transition-state theory on r2SCAN+rVV10 predicts that MoO2Cl2 adsorbed on a full inhibitor layer of (diethylamino)trimethylsilane (bound by SiMe3(NEt2) + H* → SiC3H9* + C4H11N; 2.7 per nm²) on amorphous Al2O3 with 7.2×10¹⁴ OH/cm² (lateral cell area: 1.11 nm²) (remark: not checked against measurements; one patch of a glass that a learned potential made; the slab has a lower form; with estimated vibrations) has a 250 °C rate constant for desorption as the intact molecule, as log10(k/s⁻¹) of 12.6. optB88-vdW on rev-vdW-DF2 geometries gives an ordered monolayer of the phosphonic acid C6H7O3P (R-PO(OH)2 → RPO3* + H2, R = phenyl) on bare Cu(100) (3.94 molecules per nm², 2 per cell) (remark: this kind of calculation missed its lab check; such changes were mostly too negative; noisy by about 0.05 eV) a work-function modification Δϕ due to the coating of -0.18 eV. ωB97X-D3(BJ) gives gaseous AlF3(py)⁺ (doublet, cation of: trifluoro(pyridine)aluminium) an Al–F distance (center to ligand) of 1.655 Å, an aluminum–nitrogen distance of 2.080 Å, a F-Al-F bond angle (min.) of 118 °, a maximum F-Al-F angle of 122 °, a F-Al-N bond angle (min.) of 93 ° and a widest F–Al–N angle of 97 °. HSE predicts that Na on Ga's site in wurtzite GaN (space group P63mc) (charge -1, spin 1/2, about Cs symmetry, nucleus: Ga with 4 N at 1.93 to 1.95 Å, 1.95 Å from the atom with the most spin) has a ⁶⁹Ga quadrupole coupling constant of 17.2 MHz, a quadrupole asymmetry parameter of 0.31, a net spin within the atom's Voronoi cell of -0.005 electrons, a s contribution to the site's PAW-sphere spin magnetisation of -0.005 electrons, a l = 1 component of the spin population in the atom's PAW sphere of -0.012 electrons and a d-projected spin magnetization within the atom's PAW sphere of 0.010 electrons.